low-density a-InGaZnO$_{4}$ model with ρ = 4.75 g·cm⁻³, O atom (bonded to 1 Ga and 2 Zn; 3.13 Å from the defect) at an O vacancy holding two H (charge 0; as two H on metals; the missing O was bonded to 1 In, 1 Ga and 1 Zn; nearest metals Ga at 2.0 Å, Zn at 2.2 Å, In at 2.2 Å, Ga at 3.0 Å and Zn at 3.7 Å) / LAK on r2SCAN geometries (remark: such values missed their lab check; a learned potential made the glass) / ¹⁷O quadrupole coupling constant (C_Q) 5.09 MHz